With MACE-MPA-0 (machine-learned potential), we obtain for SnTiPb2O6 in Pmm2 ((010)-plane biaxial strain: +0.5%) an average volume per atom of 13.8 Å³ per atom.